Within HSE06+D3(BJ), Te2Se [P-3m1] is found to have a calculated E_gap of 0.0 eV.
PdCu4In3 [P3m1] was studied in DFT (PBEsol), where its calculated E_gap equals 0.0 eV.